Computed values

PBEsol+D3(BJ) predicts that Rb4Si2GeCS2 [#8] (remark: doubtful) has a harmonic mean of the directional hole effective masses of 1.678 mₑ.

GLLB-SC predicts that paraelectric LN (at p = 4 GPa) (remark: doubtful) has a harmonic mean of the directional hole effective masses of 2.102 mₑ.

MS2 predicts that BaPbTi2O6 [#25] (remark: doubtful) has a harmonic mean of the directional hole effective masses of 0.885 mₑ.

r²SCAN gives K2TaNbO6 [#225] (remark: doubtful) a harmonic mean of the directional hole effective masses of 1.468 mₑ.

PBE+D3(BJ) predicts that In3SbS2Se4 [#8] has a harmonic mean of the directional hole effective masses of 0.550 mₑ.

r²SCAN predicts that Al2ScN3 [P3m1] (+4.5% uniaxial strain along [1-100]) (remark: doubtful) has a harmonic mean of the directional hole effective masses of 2.861 mₑ.

optB88-vdW predicts that alpha-LiH2N [#82] (-4.5% (110) biaxial strain) (remark: doubtful) has a harmonic mean of the directional hole effective masses of 4.506 mₑ.

AM05 predicts that lutetium orthoniobate (LuNbO4) [#115] has a harmonic mean of the directional hole effective masses of 1.464 mₑ.

vdW-DF2 gives Pb2ZrSnO6 [#8] a harmonic mean of the directional hole effective masses of 1.905 mₑ.

PBE+D4 gives α-quartz silicon dioxide [#152] (-0.75% (0001) biaxial strain) (remark: doubtful) a harmonic mean of the directional hole effective masses of 3.443 mₑ.

PBE predicts that delafossite-type copper tantalum nitride (ε_[1-100] = -3%, uniaxial) has a harmonic mean of the directional hole effective masses of 0.323 mₑ, a total energy per atom referenced to zero strain of 11.73 meV per atom and a σ_uniaxial (tensile > 0) of -9.815 GPa.

PBE predicts that lithium hexafluorophosphate (LiPF6) [#148] (+3% (0001) biaxial strain) (remark: doubtful) has a harmonic mean of the directional hole effective masses of 5.764 mₑ.

SCAN gives MgAl2ZrO6 [R32] a harmonic mean of the directional hole effective masses of 0.889 mₑ.

revPBE+D3(BJ) gives Si2GeO6 [#5] (+2.25% biaxial strain in (001), no Poisson relaxation) (remark: doubtful) a harmonic mean of the directional hole effective masses of 3.240 mₑ.

r²SCAN predicts that YPaO4 [I41/amd] (+4.5% biaxial strain in the (001) plane) has a harmonic mean of the directional hole effective masses of 1.123 mₑ, a total energy per atom referenced to zero strain of 67.64 meV per atom and an average in-plane stress (tensile positive) of 17.55 GPa.

rev-vdW-DF2 gives WMoTe4 [#187] (+1.5% (0001) biaxial strain) (remark: doubtful) a harmonic mean of the directional hole effective masses of 1.260 mₑ and a total energy per atom referenced to zero strain of 5.141 meV per atom.

PBE predicts that MnZnCo4S8 [#216] (remark: doubtful: the gap is so narrow that the bands may be inverted) has a harmonic mean of the directional hole effective masses of 1.213 mₑ.

PBE gives ZrSiO4 [I41/amd] (+0.5% biaxial strain in the (100) plane) a harmonic mean of the directional hole effective masses of 2.291 mₑ.

PBE predicts that Cs2KInI6 [#225] (+1.2% (001) biaxial strain) (remark: doubtful) has a harmonic mean of the directional hole effective masses of 1.247 mₑ.

LDA gives Mg2ScGa3O8 [#8] (-0.75% (001) biaxial strain) (remark: doubtful) a harmonic mean of the directional hole effective masses of 1.107 mₑ.

PBE predicts that SnSi3O8 [P2/m] (+1.6% biaxial strain in the (001) plane) has a harmonic mean of the directional hole effective masses of 1.357 mₑ.

LDA predicts that W2Mo2SeTe7 [#156] has a harmonic mean of the directional hole effective masses of 1.418 mₑ.

LDA predicts that Sn3S4Se2 [P-3m1] (+1.5% biaxial strain in the (0001) plane, other dimensions held) has a harmonic mean of the directional hole effective masses of 0.678 mₑ.

Experimentally, GaP (F-43m) has a hole mass of 0.6 m_e (weighted average). LDA predicts that gallium(III) phosphide (GaP) [#166] has a harmonic mean of the directional hole effective masses of 0.213 mₑ.